[DFT (LDA)] Mn1 Ni4 [#139]: near-Fermi-level density of states (DOS, window half-width ≈ 0.2 eV) = 1.809 states/eV per atom, spin polarization around the Fermi energy = -29.73 %, maximum spin magnetic moment on a single atom = 2.485 Bohr magnetons; vs measured: Ni0.8Mn0.2 (alloy): ordered moment = 0.98 μB (for Mn, 96 K, in 20 kOe field, neutron diffuse scattering)
[DFT-r2SCAN] In4BAsSb4 [R-3m]: near-Fermi-level density of states (DOS, window half-width ≈ 0.2 eV) = 0.478 states/eV per atom
[DFT-PBEsol] α-Ti2O3, +1% axial strain in the [0001] direction (remark: doubtful): near-Fermi-level density of states (DOS, window half-width ≈ 0.2 eV) = 0.434 states/eV per atom
[DFT-r2SCAN] Co2 Ta1 [#227]: near-Fermi-level density of states (DOS, window half-width ≈ 0.2 eV) = 0.794 states/eV per atom, spin polarization around the Fermi energy = 18.40 %, maximum spin magnetic moment on a single atom = 1.392 Bohr magnetons
[vdW-DF-C09] Br2 In1 Nb1 P2 [#10] (remark: doubtful): near-Fermi-level density of states (DOS, window half-width ≈ 0.2 eV) = 0.502 states/eV per atom
[PBE+D3] C1 Ge1 Pb2 [#160]: near-Fermi-level density of states (DOS, window half-width ≈ 0.2 eV) = 0.386 states/eV per atom, Fermi velocity averaged over the Fermi surface = 9.097 10⁵ m/s
[DFT-PBE] Ge1 Pt4 Si3 [#6], lattice fixed to that of Ni4GeSi3: near-Fermi-level density of states (DOS, window half-width ≈ 0.2 eV) = 0.189 states/eV per atom
[PBE+SOC] In2 S1 Se1 Te1, isolated sheet: near-Fermi-level density of states (DOS, window half-width ≈ 0.2 eV) = 0.220 states/eV per atom
[DFT (LDA)] Br2 La1 Zr1, isolated sheet, under an in-plane biaxial strain of +2.4%: near-Fermi-level density of states (DOS, window half-width ≈ 0.2 eV) = 1.243 states/eV per atom
[rev-vdW-DF2] Fe1 O3 Pt1 [#63], 4 GPa: near-Fermi-level density of states (DOS, window half-width ≈ 0.2 eV) = 0.640 states/eV per atom, spin polarization around the Fermi energy = -99.43 %, maximum spin magnetic moment on a single atom = 3.616 Bohr magnetons
[PBE+D3(BJ)] InSb3Te6 [R3m] (remark: doubtful): near-Fermi-level density of states (DOS, window half-width ≈ 0.2 eV) = 0.080 states/eV per atom
[vdW-DF-cx] In [#229]: near-Fermi-level density of states (DOS, window half-width ≈ 0.2 eV) = 0.475 states/eV per atom, elastic stiffness coefficient c11 = 40.77 GPa, elastic stiffness coefficient c12 = 40.92 GPa, elastic stiffness coefficient c44 = 11.03 GPa
[AM05] Bi2 C1 Te1 [#8]: near-Fermi-level density of states (DOS, window half-width ≈ 0.2 eV) = 0.164 states/eV per atom, Fermi velocity averaged over the Fermi surface = 4.438 10⁵ m/s
[DFT-PBE] S2 W1 Zr1 [#25]: near-Fermi-level density of states (DOS, window half-width ≈ 0.2 eV) = 0.547 states/eV per atom, Fermi velocity averaged over the Fermi surface = 4.630 10⁵ m/s
[DFT-PBEsol] Ta1 V1 W2 [#10]: near-Fermi-level density of states (DOS, window half-width ≈ 0.2 eV) = 0.825 states/eV per atom
[DFT-PBEsol] C1 N3 Nb2 Ti2 [#47], +1% axial strain in the [010] direction: near-Fermi-level density of states (DOS, window half-width ≈ 0.2 eV) = 0.401 states/eV per atom, E_strained − E_unstrained = 1.885 meV per atom, axial stress under uniaxial loading (tensile positive) = 6.216 GPa
[WC] Ti2TaMoSi4 [Pmm2]: near-Fermi-level density of states (DOS, window half-width ≈ 0.2 eV) = 0.460 states/eV per atom
[DFT-PBEsol] Ta1 Ti3 W4 [#65]: near-Fermi-level density of states (DOS, window half-width ≈ 0.2 eV) = 1.144 states/eV per atom
[DFT-r2SCAN] Fe1 Mn1 Pt6 [#225]: near-Fermi-level density of states (DOS, window half-width ≈ 0.2 eV) = 0.683 states/eV per atom, spin polarization around the Fermi energy = -0.17 %, modulus of rigidity (Hill average) = 87.48 GPa, E_VRH = 233.5 GPa, elastic stiffness coefficient c11 = 315.0 GPa, elastic stiffness coefficient c12 = 195.1 GPa
[DFT-PBEsol] Cd1 O1 [#225]: near-Fermi-level density of states (DOS, window half-width ≈ 0.2 eV) = 0.045 states/eV per atom
[DFT-r2SCAN] Nb1 O6 Sb1 Sn2 [#25]: near-Fermi-level density of states (DOS, window half-width ≈ 0.2 eV) = 0.227 states/eV per atom
[DFT (LDA)] AuCu2AsS4 [P-42m]: near-Fermi-level density of states (DOS, window half-width ≈ 0.2 eV) = 0.405 states/eV per atom
[DFT (LDA)] SiNbN2 [I41/amd]: near-Fermi-level density of states (DOS, window half-width ≈ 0.2 eV) = 0.435 states/eV per atom
[DFT-PBE] C3 Ge2 Pb1 Si4 [#156] (remark: doubtful): near-Fermi-level density of states (DOS, window half-width ≈ 0.2 eV) = 0.210 states/eV per atom